Calculated properties

Compound	Symmetry	Method	Remark	Result
rhombohedral CuZnPb2O6	R3	DFT-r2SCAN	doubtful: it includes the strain energy of another functional's geometry	E_form -1.04 eV atom⁻¹
Co2Si	Fm-3m	PET-OMat-S (machine-learned potential)	without LO-TO splitting	maximum zone-center phonon frequency (no LO-TO splitting) 416 1/cm